Computed values

DFT-r2SCAN run on MnGaPo₂ in P2₁/m, No. 11 finished: r2SCAN saturation magnetization μ_0M_s = 0.00 T
DFT-r2SCAN run on MnFe₄ in Fmmm, No. 69 finished: r2SCAN saturation magnetization μ_0M_s = 0.00 T